DFT results

Formula & Symmetry & Functional & Remark & Result \\
\hline
ilmenite AgSbO$_{3}$ & #148 & r2SCAN & - & average electron effective mass 0.25 m_e \\
C2HCl5 & Pnma & HSE06+D3 & - & calculated E$_{g}$^dir 6.366 eV \\
orthorhombic Pd$_{5}$SrGe$_{2}$ & #71 & PBEsol & - & atomic volume 17.4 Å³ per atom \\
rhombohedral Al$_{4}$HgSb$_{4}$Te & #160 & r2SCAN & doubtful: it includes the strain energy of another functional's geometry & ΔH$_{f}$ -0.25 eV per atom \\